crystal  space group  method  remark  mixing enthalpy with respect to Pm3̄n MgO and Pm3̄n ZnO [meV/atom]
Mg1 O3 Zn2  Ama2  r2SCAN meta-GGA  doubtful: it includes the strain energy of another functional's geometry  -5.184
Mg1 O6 Zn5  P4̄m2  PBE+D3(BJ)  -  -3.111
Mg5 O6 Zn1  P4̄m2  MACE-MPA-0+D3(BJ) (machine-learned potential)  -  -2.877